monoclinic HfMoFe5Al3 intermetallic (C2/m), double counting: fixed, bands: pbesol, kelvin: 600 by PBEsol+DMFT at 600 K with a fixed double counting => relative DMFT spectral weight of the magnetic ions at the poorer gap edge (taken as 0 for no gap or a gap set by a wide band) 0.00 %
trigonal Mg13RhC14N28 (P-3m1), double counting: fixed, bands: pbesol, kelvin: 600 by PBEsol+DMFT at 600 K with a fixed double counting => relative DMFT spectral weight of the magnetic ions at the poorer gap edge (taken as 0 for no gap or a gap set by a wide band) 0.00 %
tetragonal Ti2Fe2La3CaP2N6 (P4mm), j: 0.94, double counting: fixed, bands: pbesol, kelvin: 600 by PBEsol+DMFT at 600 K with J = 0.94 eV and a fixed double counting => relative DMFT spectral weight of the magnetic ions at the poorer gap edge (taken as 0 for no gap or a gap set by a wide band) 0.00 %
Li5Fe4Co2As6 (P4mm) by PBEsol+DMFT at 600 K with a fixed double counting => relative DMFT spectral weight of the magnetic ions at the poorer gap edge (taken as 0 for no gap or a gap set by a wide band) 0.00 %
tetragonal lithium vanadium nitride (Li2VN2) (P42/nmc), double counting: following, bands: r2scan, kelvin: 600 by r2SCAN+DMFT at 600 K => relative DMFT spectral weight of the magnetic ions at the poorer gap edge (taken as 0 for no gap or a gap set by a wide band) 0.00 %
hexagonal cobalt sulfide (CoS2) (P63/mmc), double counting: fixed, kelvin: 600 by r2SCAN+DMFT at 600 K with a fixed double counting => relative DMFT spectral weight of the magnetic ions at the poorer gap edge (taken as 0 for no gap or a gap set by a wide band) 0.00 %
rhombohedral strontium technetium oxide (Sr4Tc5O15) (R-3m), double counting: following, bands: r2scan, kelvin: 600 by r2SCAN+DMFT at 600 K => relative DMFT spectral weight of the magnetic ions at the poorer gap edge (taken as 0 for no gap or a gap set by a wide band) 0.00 %
orthorhombic vanadium chromium gallium nitride (V2Cr4Ga3N3) (Cmcm), double counting: following, bands: pbesol, kelvin: 600 by PBEsol+DMFT at 600 K => relative DMFT spectral weight of the magnetic ions at the poorer gap edge (taken as 0 for no gap or a gap set by a wide band) 0.00 %